First-principles data

one Zn adatom on F/TiN(111) (θ_F = 1 ML, F on the sites of the next N layer)
functional: r²SCAN+rVV10
remark: an idealized termination
distance to the nearest F atom (at its lowest site): 3.43 Å
height above the clean surface's outermost atom (at its lowest site): 2.97 Å
Bader charge (at its lowest site): 0.04 e
magnitude of its Hirshfeld spin moment (at its lowest site): 0.00 μB

a single V adatom on Si(111), with one F on each top Si atom
functional: r²SCAN+rVV10
remark: an idealized termination
distance to the nearest F atom (at its lowest site): 2.11 Å
height above the clean surface's outermost atom (at its lowest site): 0.16 Å
magnitude of its Hirshfeld spin moment (at its lowest site): 3.30 μB